When a Si_Co center in Ta₂Co [I4/mcm] (1 in every 8 substituted) is calculated with DFT (PBEsol), the substitution energy E_sub is -0.92 eV.